Calculated properties

hexagonal ordered ScTe<sub>0.5</sub>Se<sub>0.5</sub> in P-6m2, (11-20) slab, film thickness 9.7 Å by WC -> DOS near E<sub>F</sub> (about ±0.2 eV) 0.785 states/eV per atom
hexagonal La<sub>2</sub>CuZnSi<sub>2</sub> in P-6m2, (11-20) slab, film thickness 4.2 Å by PBEsol -> DOS near E<sub>F</sub> (about ±0.2 eV) 0.875 states/eV per atom
tetragonal LaYBi in P4/nmm by r2SCAN+SOC -> DOS near E<sub>F</sub> (about ±0.2 eV) 0.854 states/eV per atom
Ta4Nb in I4/m, (001) surface, 8.2 Å film by PBEsol (remark: doubtful) -> DOS near E<sub>F</sub> (about ±0.2 eV) 0.761 states/eV per atom